Compound & Space group & Method & Result \\
\hline
triclinic Ag13Sb2 & P-1, #2 & r2SCAN & ρλ product along the least favorable axis 21.7 ×10⁻¹⁶ Ω m² \\
Co3RhIr12 & P4/mmm & r2SCAN & G-modulus 197 GPa; Young's modulus 492 GPa; Poisson ratio 0.25; theoretical density 19.6 g/cm^3; bulk modulus −V(∂P/∂V) 327 GPa; A^U 0.27 \\
orthorhombic KTl2CdCl5 & Immm, #71 & r2SCAN+rVV10 & energy above the hull (EAH) 69 meV/atom; cohesive energy E_c 2.98 eV per atom; theoretical density 4.45 g/cm^3; spin-orbit-corrected formation energy per atom -1.440 eV per atom \\
rhombohedral Ba4Pt2Br & R-3m, #166 & r2SCAN+rVV10 & electric field gradient V_zz at Br 0.23 ×10²¹ V/m²; (V_xx − V_yy)/V_zz at the Br site 0.00; magnitude of C_Q(Br) 1.69 MHz; highest NQR transition frequency for Br 0.845 MHz \\
cubic Hf2MoNi & Fm-3m, #225 & r2SCAN & spectral reflectance R(λ) at 450 nm 49 %; spectral reflectance R(λ) at 550 nm 52 %; spectral reflectance R(λ) at 633 nm 58 %; spectral reflectance R(λ) at 650 nm 60 % \\
trigonal Ba2TiVS6 & P-3m1, #164 & r2SCAN & volume 22.6 A^3/atom \\
triclinic C14H38N8NiO12 & P-1, #2 & r2SCAN+rVV10 shifted to the HSE06 gap & E_onset (direct absorption, α = 1/μm) 3.93 eV; calculated absorption threshold measured from the band-gap energy 0.94 eV; E_onset (direct absorption, α = 10/μm) 4.16 eV; coefficient of direct absorption for 589 nm light 0.00 per μm; ideal PCE at 0.5 μm absorber thickness (direct transitions only) 0.8 % \\
tetragonal Fr5AgPoO2 & P4/mmm, #123 & r2SCAN+rVV10 shifted to the HSE06 gap & static refractive index n(0) 2.02; electronic dielectric constant 4.07; index of refraction n for 589 nm light 2.17; Δn (long-wavelength limit) 0.065; optical birefringence at 589 nm 0.085; E_onset (direct absorption, α = 1/μm) 2.57 eV \\
hexagonal Mg3NiPd2Ga3 & P-62m, #189 & r2SCAN & bare Drude plasma energy 5.61 eV; smallest principal value of unscreened ħω_p 5.44 eV; lowest plasmon energy 14.39 eV; quasi-static Q_LSPR (−ε_1/ε_2) at 633 nm 1.1; absorptance averaged over the solar spectrum in the opaque limit 28 %; visible light transmittance of a 10 nm film 29 % \\
tetragonal CaPd9Sn2 & P4/mmm, #123 & r2SCAN & closest Pd–Sn contact distance 2.78 angstrom; shortest Pd–Pd bond length 2.80 angstrom; closest Ca–Pd contact distance 2.86 angstrom \\
YHf4Rh5 & P4/mmm & r2SCAN & G-modulus 36.0 GPa; Young's modulus 100 GPa; Poisson ratio 0.39; theoretical density 12.2 g/cm^3; bulk modulus −V(∂P/∂V) 158 GPa; A^U 3.1 \\
monoclinic Ca4RuZn & C2/c, #15 & r2SCAN & interband ε_2 at 3 eV 4.7; interband ε_2 at 5 eV 2.9 \\
SrPuIrO6 & P-31c & r2SCAN+U & energy above the hull (EAH) 83 meV/atom; theoretical density 7.53 g/cm^3 \\
Y2NiCu3Ga4 & P-4m2 & r2SCAN & bulk modulus K 108 GPa \\
KMoSbO5 & P21/c & r2SCAN & bulk modulus K 28 GPa \\
monoclinic TaS3 & C2/m, #12 & r2SCAN+rVV10 & mean Bader effective charge Q_B of Ta 2.06 e; mean Bader effective charge Q_B of S -0.69 e \\
hexagonal BiPd2Te2 & P63/mmc, #194 & r2SCAN+rVV10 & interband ε_2 at 3 eV 11; interband ε_2 at 5 eV 4.7 \\
tetragonal Mg2Ni2Cu & P4/mbm, #127 & r2SCAN & Ni 3d electron count per atom (filled states) 9.1; DOS-weighted average of E − E_F over occupied Ni 3d states -1.84 eV; Cu 3d electron count per atom (filled states) 9.8; DOS-weighted average of E − E_F over occupied Cu 3d states -3.02 eV \\
tetragonal VPd3Au12 & P4/mmm, #123 & r2SCAN & mean Bader effective charge Q_B of V 1.26 e; mean Bader effective charge Q_B of Pd 0.06 e; mean Bader effective charge Q_B of Au -0.12 e \\
rhombohedral MgPt4ZnGa2 & R-3m, #166 & r2SCAN & colour parameter L* 76; a* (CIELAB colour) 7; color parameter b* 14; C* value in CIELAB color space 16 \\
orthorhombic Sr2InSn5 & Immm, #71 & r2SCAN & closest In–Sn contact distance 3.10 angstrom; shortest Sn–Sn bond length 3.14 angstrom; shortest Sr–Sr bond length 3.33 angstrom \\
Sr2CoIr2 & Immm & r2SCAN & electronic density of states N(E_F) with SO coupling 0.38 per eV per atom \\
orthorhombic CaIrIn2Al2 & Pmma, #51 & r2SCAN & ω_p 3.64 eV; RMS Fermi velocity 7.28 ×10⁵ m/s; ρ_0λ product 28.3 ×10⁻¹⁶ Ω m²; smallest principal plasma frequency 2.88 eV; plasma frequency along the direction where it is highest 4.48 eV; ρλ product along the best axis 19.1 ×10⁻¹⁶ Ω m² \\
orthorhombic C12H14CuN4O4 & Fdd2, #43 & r2SCAN+rVV10 & separation of the two highest valence bands in the VBM spin channel 0.62 eV \\